Ir2SnPb (space group Amm2) / BEEF-vdW / density of electronic states g(E) within roughly 0.4 eV on either side of the Fermi level: 0.515 states/eV per atom / mixing enthalpy with respect to P63/mmc IrSn and P63/mmc IrPb: 6.304 meV atom⁻¹
Cd3Hg2Zn3S8 (space group P3m1), neutral Cd-on-Zn antisite (site 3 of 3), 48-atom cell / DD-RSH-CAM+SOC / computed widest DOS gap near the Fermi level E_F: 1.994 eV / computed energy gap between occupied and unoccupied states: 1.994 eV
Si2Se, neutral Si on the Se site in a sheet, 24-atom cell / DFT (LDA) / electron affinity: 4.6 eV
Ge5Si (space group P21/m, monoclinic), (100) face, 13.8 Å film, hydrogen-capped / WC (remark: doubtful: it includes the strain energy of another functional's geometry) / γ (relative to bulk and molecular H2): 0.516 J/m²
SnGe4C (space group I-4m2), (100) surface, 7.6 Å film, hydrogen-capped / DFT-PBEsol / WF: 4.0 eV
4Ha-tantalum diselenide, substitutional C on the Se site (site 1 of 4), 1 in 32 / r²SCAN+D3(BJ) / average of the 3 shortest interatomic distances from the doping site: 2.077 Å
silver tetracyanoborate (space group P-43m, cubic), substitutional Cl on the Ag site, 1 in 4 / DFT-HSE06 / computed widest DOS gap near the Fermi level E_F: 4.553 eV / computed energy gap between occupied and unoccupied states: 4.553 eV
Ga3AlN2As2 (space group Pm, monoclinic), neutral Al on the As site (next to 1 Al and 3 Ga), 32-atom cell, from the pure elements / DFT-r2SCAN / defect formation energy: 1.9 eV
germanium monoxide (space group Pca21, orthorhombic), two-dimensional crystal, 1 layer / DFT (LDA) / electron effective mass m*: 0.97 m_0
Y2Cr2CSi2 (space group C2/m), Ge substituting for Si, 1 in 8 / DFT-HSE06 / substitution energy E_sub: 0.1 eV
Pd5Zn4Al (space group P4/mmm), (101) surface, 9.0 Å film / DFT-PBEsol / WF: 4.3 eV
Y2TeSe (space group P4mm, tetragonal), neutral Se on the Te site, 32-atom cell, from the pure elements / PET-OMAD-S (machine-learned potential) (remark: doubtful) / defect formation energy: -1.1 eV